First-principles data

| crystal | case | method | remark | mean ICOHP per H-Ge bond, added H with 1 Ge neighbors [eV] | ICOBI bond index of the H–Ge bonds, averaged over added H with Ge coordination number 1 |
|---|---|---|---|---|---|
| germanium (100) surface, initially bare with p(2×2) buckled dimers, after adsorption of 1.6 × 10¹⁴ HF molecules/cm² | 1.28 nm^2 surface supercell | r2SCAN+rVV10 | from a provisional projection | -6.08 | 0.93 |